Simulation summary

[r2SCAN+U+rVV10] PuCu3Cs2Cl12 (space group C2/m): formation energy from the elements = -1.4 eV/atom